K2InH2(BH4) in P21/m by r²SCAN => mass density 2.11 g/cm³, formation energy ΔE_cp relative to the most competing phases 18 meV atom⁻¹, cohesive energy per atom 2.78 eV atom⁻¹
ThBi3O4F5 in P4, No. 75 by HSE => calculated band gap E_g 4.25 eV
ZnThAsN in P4/nmm, No. 129 by r²SCAN+D4 => calculated band gap E_g 0.62 eV
UGdO4 in I41/amd, No. 141 by GGA-PBE => magnetic moment 1.00 μB/atom
Pb2CdNa in P4/mmm, No. 123 by r²SCAN => magnetic moment 0.00 μB/atom
Tl2ThPo3 in C2/m, No. 12 by r²SCAN+rVV10 => shear modulus 14.9 GPa, modulus of elasticity in tension 38.3 GPa
Au2Co3Fe11 in Pm-3m, No. 221 by r²SCAN => mass density 9.82 g/cm³, cohesive energy per atom 4.49 eV atom⁻¹, density of states at the Fermi level 0.49 per eV per atom
TaRbSe3 in Cm, No. 8, ISPIN = 1 by r²SCAN+rVV10 => mass density 5.96 g/cm³, cohesive energy per atom 4.54 eV atom⁻¹
Ag2K3Te6 in I4/mmm, No. 139 by r²SCAN+rVV10 => calculated band gap E_g 0.00 eV
CrMgSiO4 in Imma, No. 74, transition: Néel by r²SCAN+rVV10 fit to orders, Monte Carlo => Néel temperature from energy mapping 170 K
IrTmH2 in P4/mmm, No. 123 by r²SCAN => mass density 13.82 g/cm³, density of states at the Fermi level 0.248 per eV per atom
PbCoTe2O6 in P21, No. 4 by r²SCAN+U => cell volume per atom 15.8 Å^3/atom
EuCaO2 in P4/mmm, No. 123 by r²SCAN => magnetic moment 1.75 μB/atom
MnCaO2 in I41/amd, No. 141 by HSE => calculated band gap E_g 3.57 eV
LuLiRb2F6 in Fm-3m, No. 225 by HSE => calculated direct band gap 9.22 eV
Zn3Cu2Ti in P-3m1, No. 164 by r²SCAN => magnetic moment 0.00 μB/atom
alpha-sodium manganese dioxide in C2/m, No. 12 by GGA-PBEsol => magnetic moment 0.00 μB/atom
PtBa4N2 in P2/m, No. 10 by r²SCAN+rVV10 => shear modulus 17.4 GPa, modulus of elasticity in tension 45.4 GPa
Sr2ZnSb2 in Pmmn by r²SCAN => magnetic moment 0.00 μB/atom
P3N5 (triphosphorus pentanitride) in Pbam, No. 55 by r²SCAN => mass density 3.72 g/cm³, formation energy ΔE_cp relative to the most competing phases 128 meV atom⁻¹, cohesive energy per atom 4.56 eV atom⁻¹; vs expt.: P3N5 (α): density 2.77 g/cm³
WSeBr in F-43m, No. 216 by r²SCAN => enthalpy of formation -0.52 eV atom⁻¹
SnPtPa in P-62m, No. 189 by r²SCAN => cell volume per atom 22.4 Å^3/atom
BeSi2N2Br4 in P21 by r²SCAN => calculated direct band gap 4.79 eV
Mn2Li5P4 in I-4, No. 82 by r²SCAN => enthalpy of formation -0.60 eV atom⁻¹